First-principles data

formula	symmetry	functional	result
CaNa₂SbH	P4/mmm, tetragonal	r²SCAN+rVV10	magnetic moment 0.00 μB per atom
ThBaBr₆	C2/c, monoclinic	r²SCAN+rVV10	cell volume per atom 36.4 A^3/atom